Calculated properties

orthorhombic Co$_4$AlIn$_2$Ge in Pmmm, #47 was studied in DFT-PBEsol, where its mixing enthalpy with respect to Pmmm Co$_4$Al$_3$Ge and Pmmm Co$_4$In$_3$Ge equals 81.95 meV per atom, its Voigt-Reuss-Hill Poisson ratio ν$_{VRH}$ equals 0.305, its aggregate compressional wave velocity V$_P$ equals 5.405 km/s, its polycrystalline shear wave velocity equals 2.862 km/s and its Θ$_D$ (elastic) equals 403.2 K.